First-principles data

| compound | symmetry | system | functional | remark | surface energy γ [J m⁻²] |
|---|---|---|---|---|---|
| (010)-oriented PtK₂S₂ surface | Immm | 13.7 Å thin film | PET-OMat-S (machine-learned potential) | - | 0.41 |
| CoSbO4 | Imma | (110) surface, 8.4 Å film | PET-MAD-S 1.6 (machine-learned potential) | - | 1.23 |
| PtNi2 | Immm | (100) surface, 4.0 Å film | vdW-DF-C09 | - | 3.02 |
| (001)-oriented scheelite-type NaO₄I surface | - | 8.5 Å thin film | r2SCAN | - | 0.25 |
| (100)-oriented InNi₂Sb surface | Pmn2₁ | 5.7 Å thin film | PBE | - | 1.06 |
| (001)-oriented ordered W₀.₅Mo₀.₅ surface | P2₁/m | 20.7 Å thin film | LDA | doubtful: it includes the strain energy of another functional's geometry | 3.40 |
| (100)-oriented NiHfGe₂ surface | Pmn2₁ | 5.8 Å thin film | PBEsol | - | 1.45 |
| (100)-oriented Ni₂ScSi₂ surface | I4/mmm | 7.6 Å thin film | PBE | - | 1.88 |
| CoNi | Fd-3m | (001) surface, 5.2 Å film | EAM (force field) | - | 1.98 |
| (112̄0)-oriented PdLi surface | P6̄m2 | 9.6 Å thin film | PET-OMat-S (machine-learned potential) | - | 1.08 |
| EuB₆ (europium hexaboride) | Pm3̄m | (110) face, 11.7 Å thin film | PET-OMat-S (machine-learned potential) | - | 2.64 |
| (100)-oriented PtHfGe₂ surface | Pmn2₁ | 5.8 Å thin film | rev-vdW-DF2 | doubtful: it includes the strain energy of another functional's geometry | 1.53 |
| ZrTiN2 | P4/mmm | (110) surface, 8.9 Å film | PET-OMAD-S (machine-learned potential) | - | 1.28 |
| CuO (cupric oxide) | P4₂/mmc | (101) face, 5.1 Å thin film | PBE | - | 0.45 |
| (001)-oriented AuCd-type PtMo surface | - | 4.9 Å thin film | PBEsol | - | 2.41 |
| SrSi₂ (strontium disilicide) | P4₁32 | (001) face, 4.9 Å thin film | MACE-MPA-0+D3(BJ) (machine-learned potential) | - | 1.00 |